Calculated properties

cubic SiC (space group F-43m), coherent twin interface on the (111) plane, rotational twin, 3% compressive strain normal to the plane, including the work against the corresponding constant stress by LDA on r2SCAN geometries => electron potential-energy step across the fault, towards the cation face 0.169 eV
cubic ZnSe (space group F-43m), coherent twin interface on the (111) plane, twinned by rotation, not reflection, both in-plane axes shortened by 2% by PBEsol on r2SCAN geometries => electron potential-energy step across the fault, towards the cation face -0.003 eV
cubic InAs (space group F-43m), coherent twin interface on the (111) plane, rotation twin, +3% strain along the plane normal (tension positive), mechanical work at that constant stress taken into account by LDA on r2SCAN geometries => electron potential-energy step across the fault, towards the cation face 0.004 eV
cubic AlAs (space group F-43m), (111) intrinsic stacking fault, 3% compressive strain normal to the plane, including the work done against the constant normal stress by HSE06 on r2SCAN geometries => electron potential-energy step across the fault, towards the cation face 0.072 eV